DFT results

Task: estimate the r2SCAN+rVV10 result for Hg<sub>2</sub>GeTe<sub>4</sub>(101) surface (I-4) (remark: may be polar).
Answer: E<sub>surf</sub> 0.41 J/m²

Q: What does r2SCAN+rVV10 give for SnCdRbCsTe<sub>4</sub>(011) surface (Fdd2)?
A: The E<sub>surf</sub> is 0.17 J/m².

Task: estimate the r²SCAN result for AlTcGe(110) surface (I4mm).
Answer: E<sub>surf</sub> 1.93 J/m²

Q: What does r2SCAN+rVV10 give for BPH<sub>4</sub>(013) surface (Amm2) (remark: may be polar)?
A: The E<sub>surf</sub> is 0.35 J/m².

Task: estimate the r²SCAN result for Sn<sub>2</sub>Ti<sub>5</sub>H<sub>8</sub>(001) surface (P4/mmm).
Answer: E<sub>surf</sub> 0.84 J/m²

Q: What does r²SCAN give for the (001) surface of Zr6ReOs2 (Cmcm)?
A: The E<sub>surf</sub> is 1.91 J/m².

Q: What does r²SCAN give for B1 MgTe(311) surface (remark: perhaps lowered by a distortion)?
A: The E<sub>surf</sub> is 0.39 J/m².

Task: estimate the r²SCAN result for AgO(211) surface (Pm-3n) (remark: perhaps lowered by a distortion).
Answer: E<sub>surf</sub> 0.69 J/m²

Q: What does r²SCAN give for chalcopyrite SnCdP<sub>2</sub>(116) surface?
A: The E<sub>surf</sub> is 0.74 J/m².

Q: What does r²SCAN give for ZrPbO<sub>3</sub>(02-21) surface (R3m)?
A: The E<sub>surf</sub> is 1.08 J/m².

Task: estimate the r2SCAN+rVV10 result for GaNi<sub>3</sub>Te<sub>2</sub>(0001) surface (P6<sub>3</sub>/mmc) (non-spin-polarized).
Answer: E<sub>surf</sub> 0.23 J/m²

Q: What does r²SCAN give for the (001) surface of SrMnSn (P4/nmm)?
A: The E<sub>surf</sub> is 0.39 J/m².

Q: What does r²SCAN give for In<sub>3</sub>S<sub>4</sub>(100) surface (C2/m)?
A: The E<sub>surf</sub> is 0.12 J/m².

Q: What does r²SCAN give for OsFePb<sub>2</sub>O<sub>6</sub>(103) surface (I4mm) (remark: may be polar)?
A: The E<sub>surf</sub> is 1.12 J/m².

Task: estimate the r2SCAN+rVV10 result for the (310) surface of Li5Te4F (I-4).
Answer: E<sub>surf</sub> 0.21 J/m²

Task: estimate the r2SCAN+rVV10 result for BiInLaAs(001) surface (P2<sub>1</sub>/m) (remark: perhaps lowered by a distortion).
Answer: E<sub>surf</sub> 0.82 J/m²

Q: What does r²SCAN give for the (010) surface of CaB2C14 (Fmm2)?
A: The E<sub>surf</sub> is 0.51 J/m².

Q: What does r2SCAN+rVV10 give for AlP(10-16) surface (P6<sub>3</sub>mc)?
A: The E<sub>surf</sub> is 1.33 J/m².

Task: estimate the r2SCAN+rVV10 result for SnPtSe(10-11) surface (R3).
Answer: E<sub>surf</sub> 1.09 J/m²

Q: What does PBEsol give for Ag<sub>4</sub>PtSr(11-20) surface (P-6m2)?
A: The E<sub>surf</sub> is 1.04 J/m².

Task: estimate the r²SCAN result for NiCoZr<sub>2</sub>GeSb(10-14) surface (R3m) (non-spin-polarized) (remark: may be polar).
Answer: E<sub>surf</sub> 1.99 J/m²

Q: What does r²SCAN give for the (20-21) surface of RuAs (P63/mmc) (remark: perhaps lowered by a distortion)?
A: The E<sub>surf</sub> is 0.98 J/m².

Task: estimate the r²SCAN result for Ga<sub>2</sub>Se<sub>5</sub>(100) surface (I4/m).
Answer: E<sub>surf</sub> 0.18 J/m²

Task: estimate the r2SCAN+rVV10 result for TcMo<sub>2</sub>(01-12) surface (P-3m1).
Answer: E<sub>surf</sub> 3.43 J/m²

Q: What does r²SCAN give for the (100) surface of In2TeO6 (P42/mnm)?
A: The E<sub>surf</sub> is 1.29 J/m².

Task: estimate the r2SCAN+rVV10 result for BiLaCa<sub>2</sub>Te<sub>2</sub>(01-13) surface (P-3m1).
Answer: E<sub>surf</sub> 0.62 J/m²

Q: What does r²SCAN give for Zr<sub>3</sub>B<sub>4</sub>N(01-15) surface (R-3m)?
A: The E<sub>surf</sub> is 2.68 J/m².

Q: What does r²SCAN give for Al<sub>4</sub>Ga<sub>3</sub>Cu<sub>3</sub>(110) surface (Im-3m)?
A: The E<sub>surf</sub> is 0.76 J/m².

Task: estimate the r²SCAN result for GaSiCN(01-15) surface (R3m) (remark: may be polar).
Answer: E<sub>surf</sub> 3.14 J/m²

Q: What does r2SCAN+rVV10 give for InCd<sub>6</sub>Sb<sub>4</sub>I<sub>3</sub>(110) surface (Fm-3m) (remark: perhaps lowered by a distortion)?
A: The E<sub>surf</sub> is 0.23 J/m².

Q: What does r²SCAN give for Ag<sub>5</sub>YBa<sub>2</sub>S<sub>6</sub>(31-1) surface (C2/m)?
A: The E<sub>surf</sub> is 0.44 J/m².

Task: estimate the r2SCAN+rVV10 result for Sr<sub>2</sub>LiGe<sub>3</sub>(113) surface (Fddd).
Answer: E<sub>surf</sub> 0.80 J/m²